Calculated properties

Formula; Space group; System; Theory; Remark; Share of antisites at 1000 K by a learned potential's cluster expansion, scaled to DFT [%]; Ordering energy by a learned potential's cluster expansion, scaled to DFT [meV per atom]
VCrRh6; Fm-3m; pair: Cr V; PET-OMATPES, in a cluster expansion on structures that the potential relaxed and DFT didn't; not scaled to DFT; 50; -5